{"compound": "HfO2:Nd (6.25 cat%) in the monoclinic P21/c phase with compensating V_O on 1.56% of sites", "system": "epitaxial constraint: polar phase (001), biaxial strain 0%, orientation of lowest energy for this phase, 1 SQS, Hf30Nd2O63", "method": "r²SCAN+rVV10", "effective coordination number of Nd": 6.2, "mean bond distance of Nd to its bonded neighbours [Å]": 2.315, "effective coordination number of Hf": 6.6, "mean bond distance of Hf to its bonded neighbours [Å]": 2.125, "effective coordination number of O": 3.4, "mean bond distance of O to its bonded neighbours [Å]": 2.131}